First-principles data

DFT (PBEsol) gives a niobium substitutional on uranium in UB2 (P6/mmm) (1 in 12) an energy of substitution of 0.24 eV. SG4 predicts that an antimony substitutional on tin (site 3 of 4) in SnGeTe2 (Cm) (1 in 12) (remark: doubtful: it includes the strain energy of another functional's geometry) has an energy of substitution of 0.87 eV. rev-vdW-DF2 predicts that a germanium substitutional on arsenic in Sr2Ni2As2N (C2/m) (1 in 8) (remark: doubtful: it includes the strain energy of another functional's geometry) has an energy of substitution of 0.50 eV. r2SCAN meta-GGA predicts that a copper substitutional on aluminum (next to 8 Al and 4 Mn) in Mn5Al8 (R3m) (1 in 16) (remark: doubtful: the cells may be in different spin or electronic states, so their differences needn't come from the stated change) has an energy of substitution of -0.39 eV. DFT (PBEsol) gives an iron substitutional on vanadium in ZrVN2 (I41/amd) (1 in 8) (remark: not the ground state) an energy of substitution of 1.93 eV. vdW-DF2 gives Ge substituting for In (site 2 of 2) in Ca9In3O2 (P-3m1) (1 in 6) (remark: doubtful: it includes the strain energy of another functional's geometry) an energy of substitution of -0.64 eV. SevenNet-0 (machine-learned potential) gives a cobalt substitutional on iron (site 3 of 3) in W2Fe3Al2 (R3m) (1 in 12) an energy of substitution of -0.16 eV. DFT (PBEsol) predicts that a chlorine substitutional on oxygen (next to 2 Ir and 1 W) in IrWO5 (Amm2) (1 in 20) has an energy of substitution of 2.26 eV. r2SCAN meta-GGA predicts that Ge substituting for Al in RuFeAl2 (Fm-3m) (1 in 16) (remark: doubtful: the cells may differ in a second way, such as a distortion that only some of them made, so their differences needn't come from the stated change) has an energy of substitution of -0.82 eV. r2SCAN meta-GGA gives Fe substituting for Cr in V3Cr (P4/mmm) (1 in 8) an energy of substitution of -0.50 eV. TM predicts that a silicon substitutional on carbon in Sc2C (P-3m1) (1 in 9) (remark: doubtful: it includes the strain energy of another functional's geometry) has an energy of substitution of 1.64 eV. HSE06 hybrid DFT predicts that an aluminum substitutional on indium (next to 4 Po) in AgIn2Po3At (P1) (1 in 8) (remark: doubtful: it includes the strain energy of another functional's geometry) has an energy of substitution of -0.17 eV. DFT (PBEsol) predicts that a gallium substitutional on zinc in Cu2ZnO4 (I41/amd) (1 in 4) (remark: not the ground state) has an energy of substitution of -1.72 eV. optB88-vdW predicts that a selenium substitutional on antimony (next to 3 Ca, 1 Hf and 2 Zr) in Ca2HfZrSb4 (P2/m) (1 in 16) (remark: doubtful: it includes the strain energy of another functional's geometry) has an energy of substitution of -1.45 eV. HSE06 hybrid DFT predicts that a cobalt substitutional on zinc in Ti2ZnN (P63/mmc) (1 in 8) (remark: doubtful) has an energy of substitution of 0.63 eV. DFT (PBEsol) gives a copper substitutional on rhodium (next to 2 Al and 10 Rh) in Rh7Al (Fm-3m) (1 in 28) (remark: doubtful) an energy of substitution of 0.39 eV. r2SCAN meta-GGA gives a palladium substitutional on nickel in Sc5Ni2Sn (Fmmm) (1 in 8) an energy of substitution of -0.88 eV. r2SCAN meta-GGA predicts that a lanthanum substitutional on barium in BaSbAs (P21/m) (1 in 8) has an energy of substitution of -0.40 eV. DFT (PBEsol) gives Ta substituting for Fe (next to 4 Fe and 4 Si) in Fe3Si (Fm-3m) (1 in 24) an energy of substitution of 0.94 eV. HSE06 hybrid DFT predicts that a lead substitutional on zinc in Cu2ZnSiSe4 (Pmn21) (1 in 4) has an energy of substitution of 1.22 eV. HSE06 hybrid DFT gives a boron substitutional on carbon in Ti3ZnCN (P-3m1) (1 in 8) an energy of substitution of 1.46 eV. DFT (PBEsol) gives a tin substitutional on aluminum in Cr3Al (Pm-3n) (1 in 8) an energy of substitution of 1.23 eV. r2SCAN meta-GGA predicts that a cobalt substitutional on nickel in MgNiSn2 (Cmmm) (1 in 9) has an energy of substitution of 0.60 eV. DFT (PBEsol) gives a nickel substitutional on platinum in ScHfPt (Pnma) (1 in 8) an energy of substitution of 1.66 eV. r2SCAN meta-GGA gives a scandium substitutional on zirconium in ZrNbW4 (F-43m) (1 in 4) an energy of substitution of 0.17 eV. r2SCAN meta-GGA gives Ge substituting for Pb (next to 6 S) in MgPb3S2Se2 (R3m) (1 in 12) an energy of substitution of 1.14 eV. MACE-MPA-0 (machine-learned potential) predicts that a lead substitutional on silver in AgHg2AlS4 (I-42m) (1 in 5) has an energy of substitution of 0.22 eV. r2SCAN meta-GGA predicts that an aluminum substitutional on germanium in LaAu3Ge (P1) (1 in 7) (remark: doubtful: it includes the strain energy of another functional's geometry) has an energy of substitution of -0.38 eV. MACE-MPA-0+D3(BJ) (machine-learned potential) gives an oxygen substitutional on nitrogen (site 2 of 2) in Ga7N2P2As3 (P1) (1 in 4) an energy of substitution of -2.57 eV. r2SCAN meta-GGA gives Si substituting for Ge (9-fold site) in Ta4Pt5Ge5 (P1) (1 in 10) an energy of substitution of -0.22 eV. DFT (PBEsol) predicts that a zinc substitutional on thallium in PbTl2OsO6 (R-3) (1 in 6) (remark: doubtful) has an energy of substitution of -0.54 eV. DFT (PBEsol) gives Lu substituting for W (12-fold site) in W (Pm-3n) (1 in 32) (remark: doubtful) an energy of substitution of 2.50 eV.